ε-indium sulfide, Bi(S) center, 1 out of 18 by r2SCAN meta-GGA -> a 6.623 Å, cell length c 18.14 Å, average distance from the dopant site to its 4 nearest neighbors 2.943 Å, volumetric strain based on volume per atom 3.643 %
BaScP in No. 129 by r2SCAN meta-GGA -> a 4.266 Å, cell length c 10.65 Å, crystallographic density Dx 3.655 g/cm3, mean nearest-neighbor separation 2.922 Å, closest atom–atom distance 2.684 Å
W3SnS4Se4 in No. 6 by r2SCAN+rVV10 -> a 5.979 Å, cell length b 3.297 Å, cell length c 12.68 Å
Mg2VO4 in No. 227, Al(Mg) center, 1 out of 8 by DFT (PBEsol) -> a 8.297 Å, average distance from the dopant site to its 6 nearest neighbors 1.937 Å, volumetric strain based on volume per atom -1.100 %
Mg3Y3Ir2Al in P31m, Ag substituting for Ir, 1 in 6 by r2SCAN meta-GGA -> a 7.338 Å, cell length c 4.208 Å, average distance from the dopant site to its 9 nearest neighbors 3.057 Å, volumetric strain based on volume per atom 1.930 %
Ca3MnN3 in No. 63 by r2SCAN meta-GGA -> a 8.338 Å, cell length b 10.19 Å, cell length c 5.011 Å
Pd3Ni in No. 139, Fe(Ni) center, 1 out of 8 by DFT (PBEsol) -> a 3.794 Å, cell length c 7.613 Å, average distance from the dopant site to its 12 nearest neighbors 2.683 Å, volumetric strain based on volume per atom 0.271 %
In4Ga2P3As3 in Pm, Zn substituting for Ga (next to 1 As and 3 P), 1 in 4 by r2SCAN meta-GGA -> a 7.139 Å, cell length b 4.120 Å, cell length c 10.21 Å, average distance from the dopant site to its 4 nearest neighbors 2.432 Å, volumetric strain based on volume per atom -0.600 %
Sc5Pt4Sn in No. 123, Zr(Sc) center (site 3 of 3), 1 out of 20 by r2SCAN meta-GGA -> a 3.278 Å, cell length c 17.52 Å, average distance from the dopant site to its 13 nearest neighbors 3.121 Å, volumetric strain based on volume per atom 0.042 %
Sn2GeSi3N8 in No. 8, C(N) center (site 1 of 6), 1 out of 16 by r2SCAN meta-GGA -> a 10.16 Å, cell length b 5.847 Å, cell length c 5.934 Å, average distance from the dopant site to its 4 nearest neighbors 2.020 Å, volumetric strain based on volume per atom 0.846 %
ZrAuGe2 in No. 129 by r2SCAN meta-GGA -> a 3.908 Å, cell length c 9.497 Å
titanium trisulfide in No. 11, Pt(Ti) center, 1 out of 8 by rVV10 -> a 4.995 Å, cell length b 3.505 Å, cell length c 8.967 Å, average distance from the dopant site to its 8 nearest neighbors 2.702 Å, volumetric strain based on volume per atom 2.440 %
Ga2GeO5 in No. 58 by r2SCAN meta-GGA -> a 8.119 Å, cell length b 8.286 Å, cell length c 5.842 Å
Li2HfTeO6 in R3, N substituting for O (4-fold site), 1 in 24 by HSE06 hybrid DFT -> a 5.160 Å, cell length c 13.84 Å, average distance from the dopant site to its 4 nearest neighbors 2.173 Å, volumetric strain based on volume per atom 0.609 %
B5N2P2As in I-4m2, Si substituting for B (next to 2 N), 1 in 25 by r2SCAN meta-GGA -> a 3.035 Å, cell length c 21.30 Å, average distance from the dopant site to its 2 nearest neighbors 1.864 Å, volumetric strain based on volume per atom 1.809 %
KIrS2 in No. 160, Se(S) center (site 1 of 2), 1 out of 14 by r2SCAN meta-GGA -> a 3.704 Å, cell length c 20.59 Å, average distance from the dopant site to its 3 nearest neighbors 2.494 Å, volumetric strain based on volume per atom 1.061 %
zinc-blende BeSe in F-43m, Si substituting for Be, 1 in 27 by r2SCAN meta-GGA -> a 5.203 Å, average distance from the dopant site to its 4 nearest neighbors 2.549 Å, volumetric strain based on volume per atom 2.380 %
AsP in R-3m, S substituting for P, 1 in 26 by r2SCAN+D3(BJ) -> a 3.534 Å, cell length c 22.30 Å, average distance from the dopant site to its 3 nearest neighbors 2.444 Å, volumetric strain based on volume per atom 0.021 %
MoAl5 in R32 by DFT (PBEsol) -> a 4.908 Å, cell length c 13.09 Å, crystallographic density Dx 4.213 g/cm3, mean nearest-neighbor separation 2.711 Å, average distance between Al and its 12 nearest neighbours 2.783 Å; vs measured: MoAl5 (phase not stated): density 3.981 g/cm³ (X-ray)
Fe2Co3Pt3 in No. 47, Cu(Fe) center, 1 out of 8 by r2SCAN meta-GGA -> a 3.671 Å, cell length b 3.720 Å, cell length c 7.658 Å, average distance from the dopant site to its 12 nearest neighbors 2.643 Å, volumetric strain based on volume per atom -0.014 %
TiNbZnSn in No. 47 by r2SCAN meta-GGA -> a 3.962 Å, cell length b 4.055 Å, cell length c 4.307 Å
Hf2Ta3Ge4 in No. 14 by r2SCAN meta-GGA -> a 6.950 Å, cell length b 6.939 Å, cell length c 6.821 Å
Bi4V2O11 in No. 2, Mg(Bi) center (site 2 of 2), 1 out of 8 by HSE06 hybrid DFT -> a 5.694 Å, cell length b 5.661 Å, cell length c 8.133 Å, average distance from the dopant site to its 7 nearest neighbors 2.346 Å, volumetric strain based on volume per atom -4.734 %
Mg4ZnSn3 in No. 123 by r2SCAN meta-GGA -> a 3.268 Å, cell length c 16.48 Å, crystallographic density Dx 4.895 g/cm3, mean nearest-neighbor separation 3.053 Å, closest atom–atom distance 2.857 Å
Sn4PtS8Se2 in No. 8 by r2SCAN+D3(BJ) -> a 22.21 Å, cell length b 3.672 Å, cell length c 8.769 Å, crystallographic density Dx 5.206 g/cm3, mean nearest-neighbor separation 2.522 Å, conventional-cell β 104.7 deg
Ti6As2O in C2/m by r2SCAN meta-GGA -> a 9.961 Å, cell length b 3.350 Å, cell length c 7.867 Å, crystallographic density Dx 5.733 g/cm3, mean nearest-neighbor separation 2.314 Å, conventional-cell β 91.22 deg
In5GaAs4Sb2 in No. 156, Ge(As) center (site 1 of 4), 1 out of 12 by r2SCAN meta-GGA -> a 4.367 Å, cell length c 21.58 Å, average distance from the dopant site to its 4 nearest neighbors 2.612 Å, volumetric strain based on volume per atom -0.128 %
CaPd4Au8 in No. 12 by r2SCAN meta-GGA -> a 10.76 Å, cell length b 9.199 Å, cell length c 5.582 Å
Ta2CrS5Se in No. 8, Bi(Se) center, 1 out of 4 by r2SCAN+D3(BJ) -> a 5.713 Å, cell length b 9.820 Å, cell length c 6.514 Å, volumetric strain based on volume per atom 0.719 %
Mn5Ni in No. 189 by r2SCAN meta-GGA -> a 4.275 Å, cell length c 3.923 Å
chalcopyrite cadmium germanium arsenide, Si(Cd) center, 1 out of 8 by r2SCAN meta-GGA -> a 5.978 Å, cell length c 11.28 Å, average distance from the dopant site to its 4 nearest neighbors 2.426 Å, volumetric strain based on volume per atom -0.445 %
Nb3Au2 in I4/mmm, Si substituting for Nb (next to 5 Au and 9 Nb), 6.67% Si by r2SCAN meta-GGA -> a 3.382 Å, cell length c 15.36 Å, average distance from the dopant site to its 14 nearest neighbors 3.017 Å, volumetric strain based on volume per atom -0.648 %